Computed values

1. 4H-SiC, V_{C}–P_{C} complex, 4H host, C1-symmetric defect of net charge -1: RPBE at r2SCAN's lattice (remark: the structure may be metastable in r2SCAN) interatomic distance d_P–Si from the defect P, averaged over 3 adjacent Si atoms 2.163 Å